DFT results

compound	space group	method	remark	formation energy referenced to the P4/mmm phases of TiNbN₂ and TiNbC₂ [meV per atom]
Ti₂Nb₂C₃N	I4/mmm	GGA-PBEsol	doubtful: it includes the strain energy of another functional's geometry	-37.93